{"compound": "Ca2Ga2Sn", "space_group": "Cmmm", "method": "r²SCAN", "plasma energy [eV]": 5.69, "root-mean-square Fermi velocity [×10⁵ m/s]": 8.71, "λ × ρ_0 [×10⁻¹⁶ Ω m²]": 14.0, "minimum plasma energy ħω_p [eV]": 3.73, "max. plasma freq. [eV]": 7.34, "ρ_0λ along the best axis [×10⁻¹⁶ Ω m²]": 9.24}